Calculated properties

crystal	symmetry	case	method	magnetic moment of Ta at the transition state [Bohr magnetons]
IrAl intermetallic	#221	vacancy-mediated migration of Ta, on Ir's site, paired with a vacancy of Ir	RPBE on r2SCAN geometries	0